DFT results

half-Heusler DyPtBi ((001) plane strained biaxially by -2.25%, remaining dimensions unchanged) was studied in PET-OMat-S (machine-learned potential), where its strain energy equals 17.47 meV/atom and its ⟨σ∥⟩ (tension positive) equals -5.273 GPa.
Within GFN1-xTB (tight binding), InGa₅N₆ (R3, No. 146) (-0.8% equibiaxial strain in (112̄0)) is found to have a strain energy of 1.008 meV/atom and a ⟨σ∥⟩ (tension positive) of -1.501 GPa.
Hg₂SSe (P3m1, No. 156) (+1.2% equibiaxial strain in (0001)) was studied in PET-OMat-S (machine-learned potential), where its strain energy equals 2.005 meV/atom and its ⟨σ∥⟩ (tension positive) equals 0.930 GPa.
Lu₄Ti₃O₁₂ (R3̄, No. 148) ((0001) plane strained biaxially by -3%, remaining dimensions unchanged) was studied in DFT-PBEsol, where its strain energy equals 36.27 meV/atom and its ⟨σ∥⟩ (tension positive) equals -18.15 GPa.
Within PET-OMat-S+D3(BJ) (machine-learned potential), SnSi₇C₈ (P3m1, No. 156) (sheared by +1.5% between the [0001] and [11̄00] axes) is found to have a strain energy of 1.025 meV/atom and a shear stress component of 2.016 GPa.
GeSiO4 (Cmmm) (+1.5% uniaxial strain along [100], other dimensions held) was studied in vdW-DF-C09, where its strain energy equals 3.219 meV/atom and its uniaxial stress (tension positive) equals 7.713 GPa.
theta-Al₂O₃ (ε = +1% along [010], all other strain components zero) was studied in PET-OMAD-S (machine-learned potential), where its strain energy equals 1.192 meV/atom and its uniaxial stress (tension positive) equals 3.979 GPa.
InGaZnO4 (R3m) (+2.4% uniaxial strain along [11-20], other dimensions held) was studied in PET-MAD-S 1.6+D3(BJ) (machine-learned potential), where its strain energy equals 5.181 meV/atom and its uniaxial stress (tension positive) equals 5.908 GPa.
LaYO₃ (P3̄m1, No. 164) ((0001) plane strained biaxially by +1.6%, remaining dimensions unchanged) was studied in PET-OMAD-S (machine-learned potential), where its strain energy equals 19.66 meV/atom and its ⟨σ∥⟩ (tension positive) equals 5.163 GPa.
SnGeSb₄Te₈ (P2/m, No. 10) (uniaxial strain ∥ [100]: -0.75%) was studied in rev-vdW-DF2, where its strain energy equals 0.303 meV/atom and its uniaxial stress (tension positive) equals -0.396 GPa.
Mo4IrPt3 (Pmm2) (-0.75% biaxial strain in the (001) plane) was studied in PET-MAD-S 1.6 (machine-learned potential), where its strain energy equals 2.823 meV/atom and its ⟨σ∥⟩ (tension positive) equals -4.096 GPa.
cubic BaZrO3 (Pm-3m) (-1.6% uniaxial strain along [110]) was studied in DFT-PBEsol, where its strain energy equals 2.937 meV/atom and its uniaxial stress (tension positive) equals -3.848 GPa.